Calculated properties

| compound | case | functional | d(Ta–O) of the new bond in the product [Å] | d(H–O) of the new bond in the product [Å] |
|---|---|---|---|---|
| (101) surface of α-cristobalite SiO2 with 4.9 Q³ silanols per nm² | reaction O-Ta(NMe2)3(OH)* + H2O → O-Ta(NMe2)2(OH)2* + HNMe2 (co-reactant's ligand exchange; following O-H* + Ta(NMe2)5 → O-Ta(NMe2)4* + HNMe2 and then O-Ta(NMe2)4* + H2O → O-Ta(NMe2)3(OH)* + HNMe2; the grafted Ta is bonded to one O of the surface), cell area 1.63 nm² | r²SCAN+rVV10 | 1.95 | 0.98 |